First-principles data

| formula | space group | theory | result | expt. |
|---|---|---|---|---|
| Mn2Pt5Zn | Pbam | r2SCAN, from the optical spectrum | plasma energy of the free electrons 3.92 eV | - |
| Y8Ge5Se | I-4 | r2SCAN | density 5.58 g/cm³; energy above competing phases 59 meV/atom; cohesive energy 5.03 eV/atom; states at Fermi level 0.58 per eV per atom | - |
| orthorhombic Bi2SiO5 | Cmc2_1 | PBE0 | static permittivity 34.3 | static permittivity 30 (orthorhombic) |
| BeGeN2 | Pna2_1 | G0W0@r2SCAN, with spin-orbit coupling where it matters, at 300 K | density-of-states mass of the electrons by G0W0 0.34 mₑ | - |